First-principles data

According to RPBE, Ag_3 cluster on TiN(111) with O at 100% of the next-layer N sites (lowest-energy isomer identified, without surface reaction) (remark: the same calculation in r2SCAN+rVV10 missed its lab check; a cluster changed between flat and heaped in this method; an idealized termination) has an energy gain per atom on clustering of isolated adatoms (positive if clustering is favorable) of 0.67 eV, a dissociation energy for loss of one atom as an isolated adatom of 1.33 eV, an E/atom above the bulk metal of 0.81 eV and an average binding energy per atom of the supported cluster, free-atom reference (positive = bound) of 1.20 eV.